* TaHSe2 (R3m): optB86b-vdW net magnetization 0.0 μB/atom
* NaLi2Sb (Fm-3m): r2SCAN+rVV10 low-frequency dielectric constant 15
* GdIrH6 (F-43m): HSE06 calculated energy band gap 4.3 eV
* NaBiZn2Te4 (P-3m1): HSE06 calculated energy band gap 1.8 eV